Calculated properties

C1 Cr1 Na3 O7 Si1 in P21/m, No. 11
functional: r2SCAN+rVV10
magnetic moment per atom: 0.23 μB/atom

intermetallic FePd4Co4 in C2/m, No. 12
functional: r²SCAN
magnetic moment per atom: 1.37 μB/atom

Eu1 F1 Sb1 Zn1, (100)-oriented slab, ca. 8 Å thick, outermost antimony exchanged for arsenic
functional: r²SCAN
magnetic moment per atom: 1.75 μB/atom

FeAl in Imma, (110) surface, 9.6 Å film
functional: rMS-RPBEl
magnetic moment per atom: 1.09 μB/atom

intermetallic Sc2IrCo in Fm-3m, No. 225
functional: optB88-vdW
magnetic moment per atom: 0.06 μB/atom

HfZr2Fe9 in R-3m
functional: PBEsol
magnetic moment per atom: 1.03 μB/atom

intermetallic MnNi2Ga3(110) surface in P4/mmm, No. 123, 3.9 Å slab
functional: PBEsol
remark: doubtful
magnetic moment per atom: 0.59 μB/atom

rock salt FeO
functional: rSCAN
magnetic moment per atom: 2.00 μB/atom